| Crystal | Space group | Case | experimental value | Theory | Remark | Result |
|---|---|---|---|---|---|---|
| potassium gold phosphide (KAu₂P) | I4̄2d | - | - | SCAN | - | hole effective mass m_h* harmonically averaged over directions 0.298 m_0 |
| LuScH₂Br₄ | P3̄m1 | 2 + 2 superlattice | - | MS0 | - | hole effective mass m_h* harmonically averaged over directions 2.248 m_0 |
| SrPbH₂O₂ClBr | P3m1 | 1 + 1 superlattice | - | GGA-PBEsol | - | hole effective mass m_h* harmonically averaged over directions 1.811 m_0; Hill shear modulus 13.79 GPa; Young's modulus (Voigt–Reuss–Hill average) 37.18 GPa; elastic stiffness constant C11 62.76 GPa; elastic stiffness constant C12 34.36 GPa; elastic stiffness constant C13 26.47 GPa |
| wurtzite magnesium sulfide | P6₃mc | - | - | HSE | - | hole effective mass m_h* harmonically averaged over directions 0.703 m_0 |
| ordered Sc₀.₅Al₀.₂₅Ga₀.₂₅N | Pm | 2 + 2 superlattice | - | r²SCAN | doubtful | hole effective mass m_h* harmonically averaged over directions 1.648 m_0 |
| ordered AlSb₀.₅As₀.₅ | Cmmm | 1 + 1 superlattice | - | PBEsol+D3(BJ) | - | hole effective mass m_h* harmonically averaged over directions 0.362 m_0; median optical transition energy 3.869 eV |
| MgZnPN₃ | Cm | 1 + 1 superlattice | - | r²SCAN | - | hole effective mass m_h* harmonically averaged over directions 1.029 m_0 |
| ordered Zn₀.₅Cd₀.₅TiO₃ | R3 | 1 + 1 superlattice | - | WC | - | hole effective mass m_h* harmonically averaged over directions 1.731 m_0 |
| LaGaTeSe | Pm | 2 + 2 superlattice | - | LDA+SOC | - | hole effective mass m_h* harmonically averaged over directions 0.381 m_0 |
| RbScSeS | Pm | 3 + 3 superlattice | - | GGA-PBEsol | doubtful | hole effective mass m_h* harmonically averaged over directions 0.514 m_0 |
| CsRbMgCdSb2 | Pm | 2 + 2 superlattice | - | EV93 | - | hole effective mass m_h* harmonically averaged over directions 0.463 m_0 |
| Sr₆SeTeS₄ | C2 | - | - | r²SCAN | - | hole effective mass m_h* harmonically averaged over directions 0.567 m_0 |
| Cd2SiGeN4 | P2221 | 2 + 2 superlattice | - | LDA | doubtful | hole effective mass m_h* harmonically averaged over directions 1.045 m_0 |
| Ba2H2O2BrCl | P3m1 | 2 + 2 superlattice | - | r²SCAN+D3(BJ) | doubtful | hole effective mass m_h* harmonically averaged over directions 5.466 m_0 |
| YLuH₂ClI₃ | P3m1 | 1 + 1 superlattice | - | rVV10 | - | hole effective mass m_h* harmonically averaged over directions 1.343 m_0; Hill shear modulus 16.90 GPa; Young's modulus (Voigt–Reuss–Hill average) 42.79 GPa; elastic stiffness constant C11 89.84 GPa; elastic stiffness constant C12 25.46 GPa; elastic stiffness constant C13 9.71 GPa |
| lithium thallium bromide (LiTlBr₄) | C2/m | - | - | rev-vdW-DF2 | doubtful | hole effective mass m_h* harmonically averaged over directions 0.866 m_0 |
| zinc selenide | P4₂/mnm | - | ZnSe (phase not stated): hole mass 0.6 m_e (300 K, zincblende and wurtzite not distinguished) | HSE | - | hole effective mass m_h* harmonically averaged over directions 0.373 m_0 |
| ZnSnAsP | I212121 | 1 + 1 superlattice | - | r²SCAN | - | hole effective mass m_h* harmonically averaged over directions 0.138 m_0 |
| silver(III) oxide | Fdd2 | - | - | GGA-PBEsol | - | hole effective mass m_h* harmonically averaged over directions 2.782 m_0 |
| Na2GeO3 | Cmc21 | - | - | SOGGA | - | hole effective mass m_h* harmonically averaged over directions 3.294 m_0 |
| BaSrOTe | Pma2 | 2 + 2 superlattice | - | HSE | - | hole effective mass m_h* harmonically averaged over directions 0.544 m_0 |
| ordered In₀.₇₅Ga₀.₂₅Se₀.₅S₀.₅ | Pm | - | - | PBEsol+D3(BJ) | - | hole effective mass m_h* harmonically averaged over directions 0.377 m_0 |
| CdZn₅Se₃S₃ | R3 | 1 + 1 superlattice | - | r²SCAN | - | hole effective mass m_h* harmonically averaged over directions 0.371 m_0 |
| SnSi3 | I-42d | - | - | SCAN | - | hole effective mass m_h* harmonically averaged over directions 0.220 m_0 |